Computed values

- Cs2AgAuBr2Cl4 (Fmmm, orthorhombic): PBEsol CBM effective mass 0.23 m_0
- Co3PdNi2 (P4/mmm, tetragonal): LDA net magnetization 1.12 Bohr magnetons per atom
- AuInBi (P3m1, trigonal): PBEsol (remark: without LO-TO splitting) highest optical phonon frequency at Γ 131 cm-1
- Ir3Al4 (R-3m), (0001) surface, 20.2 Å film: HSE06 vacuum work function 4.57 eV